formula  case  method  remark  result
the gas-phase reaction Si(CH3)3(OCH3) + HOSiH2OSiH2OH → Si(CH3)3(OSiH2OSiH2OH) + CH3OH  path: proton relay through the neighboring OH; second reactant: a molecular model of a pair of neighbouring silanols; surface modeled: silica  PBE0-D3(BJ)//ωB97X-D3(BJ)  not checked against measurements; the direct proton transfer may be lower  enthalpy of the singlet transition state relative to the separated reactants at 298 K 105.1 kJ mol⁻¹
methylated amorphous SiO2 (a model of SiOCH), with 2.8 Si-CH3 and 1.4 OH per nm²  reaction O-H* + Mo(cht)(CO)3 → O-Mo(CO)3(cht·H)* (Mo(cht)(CO)3 = tricarbonyl(cycloheptatriene)molybdenum), 1.45 nm² cell  HSE06-D3(BJ)//r2SCAN+rVV10  r2SCAN+rVV10 missed its lab check on barriers; a lower path may exist; a structure isn't fully relaxed; one patch of a glass that a learned potential made; the slab may have a lower form  activation energy Ea referenced to the adsorbed state 1.00 eV; ΔE‡ relative to the separated reactants 0.10 eV
pseudomorphic Mo on Pd(111)  -  r2SCAN+rVV10  this method missed its lab check on wetting; the slab's magnetism may be an artefact  per-atom energy of deposited monolayer 1 relative to the unstrained bulk metal (negative if the film wets the substrate) 0.61 eV; energy per atom to add ML 2, referenced to strain-free bulk metal 0.27 eV; energy per atom to add ML 3, referenced to strain-free bulk metal 0.37 eV; areal energy cost of depositing the first monolayer from the bulk metal (negative if favorable) 1.49 J m-2; average energy per atom to desorb the whole first monolayer as free atoms 5.38 eV; subsurface burial energy of the first monolayer, per atom (negative if burial is favored) -0.81 eV
ligand-exchange intermediate for TaBr₅(g) + AlCl₃(g) → TaBr₄Cl(g) + AlBrCl₂(g)  spin singlet, original and newly formed bonds coexisting  ωB97X-D3(BJ)  -  scissile Ta–Br bond distance 2.71 Å; Mayer bond index of the Ta-Br bond that the reaction cleaves 0.56; scissile Al–Cl bond distance 2.22 Å; Mayer bond index of the Al-Cl bond that the reaction cleaves 0.75; r_Ta–Cl (bond formed during the reaction) 2.58 Å; Mayer bond index of the Ta-Cl bond that the reaction creates 0.53
gaseous SiH3(Me-amd)  name: (N,N'-dimethylacetamidinato)silane  r2SCAN-D4//ωB97X-D3(BJ)  not checked against measurements; the ion is at best metastable; a dipole-bound anion wouldn't show in this basis  adiabatic electron affinity Eea -0.51 eV
surface reaction TiF₃_ad → TiF₂_ad + F_ad on Si-precovered, Si-terminated C54-TiSi₂(111) (8.8 Si_ad nm⁻²)  lateral cell area: 1.36 nm²  harmonic transition-state theory on rev-vdW-DF2  this method missed its lab check on clean surfaces' barriers  log10(kf/s⁻¹) at 200 °C 6.1; log10(kf/s⁻¹) at 300 °C 7.1; log10(kf/s⁻¹) at 400 °C 7.8; log10 of the reverse reaction rate per site in s⁻¹ at unit coverages and 300 °C 6.5
amorphous ternary oxide containing indium and gallium in a mole ratio of 3 to 1  Ga atom (with a share of the trapped electrons; neighbours O at 1.86, 1.88 and 1.89 Å; nearest metal In at 2.74 Å; 1.31 Å from the defect) at an O vacancy holding one H (charge -1; as H on metal; the missing O was bonded to 3 In and 1 Ga; nearest metals Ga at 1.3 Å, In at 1.7 Å, In at 2.6 Å, In at 2.6 Å and In at 3.7 Å)  r2SCAN ΔSCF  not checked against measurements; a learned potential made the glass; metals trap two of the electrons, and in HSE06 such forms are almost never as stable as charge +1; without the cell's charged background, about 0.2 eV higher per unit of positive charge  EB(Ga 2p) − ⟨EB(Ga 2p, defect-free film)⟩ -0.11 eV
N2H4 adsorbed on Ru(0001) precovered with 11.8 O per nm²  1.02 nm² cell  RPBE//rev-vdW-DF2  the same calculation in rev-vdW-DF2 missed its lab check on clean surfaces  ΔE_ads (negative for stable adsorption) -0.59 eV; E_ads − E_ads(clean surface), positive if weaker 0.19 eV
Si (Fd-3m) with Te on 0.781% of the Si sites (3.9×10²⁰ cm⁻³)  periodic array of neutral dopants, at the undoped r2SCAN lattice  r2SCAN meta-GGA  the same calculation in HSE06 missed its lab check  change in optical m* on switching on spin-orbit coupling for the pristine host in the rigid-band approximation (RBA) at the same n-type carrier density 0.0 %
amorphous 2:1:1 indium-gallium-zinc oxide  O atom (bonded to 2 In, 1 Ga and 1 Zn; 3.55 Å from the defect) at interstitial H (charge -1; as a hydroxyl; nearest metals Zn at 2.5 Å, Ga at 2.8 Å, In at 2.8 Å, In at 3.0 Å and In at 3.0 Å)  r2SCAN meta-GGA  such values missed their lab check; a learned potential made the glass; it may ionize in a larger cell; metals trap two of the electrons, and in HSE06 such forms are almost never as stable as charge +1  C_Q(¹⁷O) -3.85 MHz; electric-field-gradient (EFG) asymmetry η 0.33
gas-phase dissociative electron attachment e⁻ + Hhfac → CF3CCHC(O)CF3 + OH⁻  parent molecule: hexafluoroacetylacetone (enol)  B2GP-PLYP-D3(BJ)//ωB97X-D3(BJ)  not checked against measurements  0 K thermochemical threshold energy 3.45 eV
Rh(CO) adsorption on Si-terminated MnP-type RhSi(011), axes ordered b < a < c  -  optB88-vdW//rev-vdW-DF2  the same calculation in rev-vdW-DF2 missed its lab check  reaction energy to form it from solid rhodium and gaseous CH₄, H₂O and H₂ 1.21 eV